Compound, Space group, System, Functional, Remark, Result
α-Al2O3, -, "aluminum-site rhodium (Rh_{Al}), charge +1, spin 1/2, about C1 symmetry, nucleus: O with 3 Al at 1.89 to 2.05 Å and 1 Rh at 1.97 Å, 1.97 Å from the atom with the most spin", r2SCAN on HSE06 geometries, in a test radical the isotropic part was over 25% off the all-electron value, isotropic ¹⁷O hyperfine constant A_iso -4.02 MHz; ¹⁷O anisotropic HFCC A_aniso (A∥ = A_iso + 2A_aniso) -6.09 MHz
o-HfO2, #29, "hafnium-site strontium next to hafnium-site strontium (Sr_{Hf}–Sr_{Hf}), charge -1, spin 1/2, about C1 symmetry, nucleus: O with 1 O at 1.46 Å, 2 Hf at 2.08 to 2.56 Å and 2 Sr at 2.38 to 2.51 Å, part of the defect, 3.41 Å from the atom with the most spin", DD-PBE0 on HSE06 geometries, the electron may be partly the host's own, isotropic ¹⁷O hyperfine constant A_iso 0.11 MHz; ¹⁷O anisotropic HFCC A_aniso (A∥ = A_iso + 2A_aniso) -0.18 MHz; eQV_zz/h at the ¹⁷O nucleus -19.2 MHz; Voronoi spin population of the atom 0.000 electrons
monoclinic ZrO2, -, "zirconium-site tantalum next to zirconium-site strontium (Ta_{Zr}–Sr_{Zr}), charge 0, spin 1/2, about C1 symmetry, nucleus: O with 2 Zr at 2.04 to 2.10 Å, 1 O at 2.09 Å and 1 Sr at 2.38 Å, with the most spin", hybrid DFT (HSE06), this charge is never the stable one, isotropic ¹⁷O hyperfine constant A_iso -55.9 MHz; ¹⁷O anisotropic HFCC A_aniso (A∥ = A_iso + 2A_aniso) -88.2 MHz; eQV_zz/h at the ¹⁷O nucleus -8.80 MHz; EFG asymmetry parameter η 0.27; Voronoi spin population of the atom 0.543 electrons; local s-channel spin population (PAW-sphere projection) 0.011 electrons
ordered Hf0.5Zr0.5O2, #7, "hafnium-site tungsten next to zirconium-site lanthanum (W_{Hf}–La_{Zr}), polar orthorhombic phase, Hf and Zr in alternate (001) planes, charge 0, spin 1/2, about C1 symmetry, nucleus: O with 1 W at 1.94 Å, 1 Zr at 2.24 Å and 1 Hf at 2.25 Å, 1.94 Å from the atom with the most spin", hybrid DFT (HSE06), -, isotropic ¹⁷O hyperfine constant A_iso 0.15 MHz; ¹⁷O anisotropic HFCC A_aniso (A∥ = A_iso + 2A_aniso) -9.19 MHz; eQV_zz/h at the ¹⁷O nucleus 3.90 MHz; EFG asymmetry parameter η 0.46; Voronoi spin population of the atom 0.060 electrons; p-projected spin magnetization within the atom's PAW sphere 0.026 electrons